First-principles data

Task: estimate the r2SCAN result for TlS (space group #225).
Answer: net magnetic moment μ 0.00 μB per atom

Task: estimate the r2SCAN result for MnNb$_3$N$_3$ (space group #221).
Answer: net magnetic moment μ 0.58 μB per atom